Computed values

heavily doped GaAs (F-43m) with 3.7% substitution of Ga by Ge ([Ge] = 8.1×10²⁰ cm⁻³), without spin-orbit coupling, periodic arrangement of neutral dopant atoms, undoped bulk r2SCAN cell dimensions by DFT (r2SCAN) (remark: not checked against measurements; its carriers are neither clearly free nor bound) -> energy shift of the top of the valence band on doping, with the cores of the host atoms lined up -0.039 eV, Bloch spectral weight of the VB edge 99 %, VBM weight on Ge 0.6 %
dissociative attachment of a free electron to an isolated PbBr molecule to form Pb⁻ and Br by CCSD(T)//ωB97X-D3(BJ) (remark: not checked against measurements) -> thermochemical threshold at 0 K 2.23 eV
dissociative electron attachment to gas-phase RuBr(CO)₂ yielding Br⁻ and Ru(CO)₂ by ωB97M-V//ωB97X-D3(BJ) (remark: not checked against measurements) -> thermochemical threshold at 0 K 0.19 eV
reaction cyclo[CH2CH2CH2CHCH]* → cyclo[CH2CH2CHCHCH]* + H* on Si-terminated TiSi(210) (axes b < c < a) by harmonic transition-state theory on optB88-vdW//rev-vdW-DF2 (remark: the same calculation in rev-vdW-DF2 missed its lab check on barriers) -> base-10 logarithm of the forward reaction rate constant in s⁻¹ at 200 °C 4.7, base-10 logarithm of the forward reaction rate constant in s⁻¹ at 300 °C 6.0, base-10 logarithm of the forward reaction rate constant in s⁻¹ at 400 °C 6.9, log10 of the reverse rate constant in s⁻¹ at 300 °C, per site at unit coverages 9.8, log10 of the reactive sticking coefficient at 300 °C -3.4